{"compound": "Pt2Te", "space_group": "P63/mmc", "method": "r2SCAN", "density of states within about 0.2 eV of the Fermi level [states/eV per atom]": 0.455}
{"compound": "TaPd5", "space_group": "Cmmm", "system": "biaxially strained by +0.8% in the (010) plane", "method": "GAM", "density of states within about 0.2 eV of the Fermi level [states/eV per atom]": 0.562, "energy relative to the unstrained cell [meV/atom]": 1.226, "mean in-plane stress, positive in tension [GPa]": 1.570}
{"compound": "Ru3LiSi2", "space_group": "P4/mmm", "method": "PET-MAD-S 1.6 (machine-learned potential)", "formation energy [eV/atom]": -0.39}
{"compound": "MoMnAl", "space_group": "I4mm", "method": "HISS", "remark": "without LO-TO splitting", "highest zone-center phonon [cm-1]": 392}
{"compound": "Ba3Pd3Zn3GaSi2", "space_group": "Cm", "method": "N12", "formation energy [eV/atom]": -0.44}
{"compound": "ordered Hf0.5Zr0.5N", "space_group": "P63/mmc", "method": "PBEsol", "lowest optical phonon at the zone centre (negative if imaginary) [cm⁻¹]": 82.83, "resistivity from phonons at 300 K (in the basal plane) [μΩ cm]": 35.72, "resistivity from phonons at 300 K (along c) [μΩ cm]": 13.71, "electron-phonon coupling constant λ": 0.125, "electrons' mean free path at 300 K [nm]": 22.87}
{"compound": "Sr3SbBr3", "space_group": "Pm-3m", "method": "HISS", "remark": "without LO-TO splitting", "highest zone-center phonon [cm-1]": 164}
{"compound": "ordered InP0.5As0.5", "space_group": "P3m1", "system": "biaxially strained by -2.4% in the (0001) plane", "method": "r2SCAN", "strain normal to the (0001) plane [%]": 1.329}
{"compound": "AuGa2AlSb4", "space_group": "C2/m", "method": "PBEsol", "volume [Å³/atom]": 23.5}
{"compound": "Te2AsPSe", "space_group": "C2/m", "method": "LDA", "remark": "doubtful: the cell and its end members may not have kept one structure", "energy of mixing from Te2As2Se and Te2P2Se in the R-3m structure [meV/atom]": 10.23}
{"compound": "Mn3InC", "space_group": "Pm-3m", "method": "HISS", "volume [Å³/atom]": 15.4}
{"compound": "MnNiGa", "space_group": "I4mm", "method": "PBEsol", "remark": "without LO-TO splitting", "highest zone-center phonon [cm-1]": 265}
{"compound": "Ni5GeSi", "space_group": "P4/mmm", "method": "r2SCAN", "resistivity from phonons at 300 K (in the basal plane) [μΩ cm]": 16.66, "resistivity from phonons at 300 K (along c) [μΩ cm]": 13.61, "electron-phonon coupling constant λ": 0.109, "electrons' mean free path at 300 K [nm]": 18.23}
{"compound": "Mg3Ag2In", "space_group": "P4/mmm", "method": "PBEsol", "density of states within about 0.2 eV of the Fermi level [states/eV per atom]": 0.281}
{"compound": "CaNiSi2", "space_group": "R-3m", "method": "PBEsol", "remark": "without LO-TO splitting", "highest zone-center phonon [cm-1]": 339}
{"compound": "ZrCuAl", "space_group": "P-6m2", "method": "HSE06", "density of states within about 0.4 eV of the Fermi level [states/eV per atom]": 0.473, "highest zone-centre vibration of the computed cell [cm⁻¹]": 342.5}
{"compound": "ordered Ga0.25Al0.75P0.75Sb0.25", "space_group": "Cm", "system": "external pressure of 2 GPa", "method": "HSE06", "volume [Å³/atom]": 21.9}
{"compound": "MgNb2Si2", "space_group": "P4/mbm", "system": "lattice parameters set to MgMo2Si2 values", "method": "BLYP", "computed band gap [eV]": 0.00}
{"compound": "Na3Sr3AsSb2", "space_group": "P-62m", "system": "external pressure of 4.5 GPa", "method": "vdW-DF2", "volume [Å³/atom]": 28.5}
{"compound": "LuLiSSe", "space_group": "R-3m", "method": "r2SCANh", "computed smallest direct gap [eV]": 3.830}
{"compound": "BaSrSi", "space_group": "F-43m", "method": "PET-OMAD-S (machine-learned potential)", "formation energy [eV/atom]": -0.34}
{"compound": "Sc2ZrGa", "space_group": "P4/mmm", "method": "HSE06", "computed band gap [eV]": 0.00}
{"compound": "ordered Al0.25Ga0.75P", "space_group": "P3m1", "method": "HSE06", "volume [Å³/atom]": 20.4}
{"compound": "ZrPtGe2", "space_group": "P4/nmm", "method": "MACE-MPA-0 (machine-learned potential)", "bulk modulus [GPa]": 137}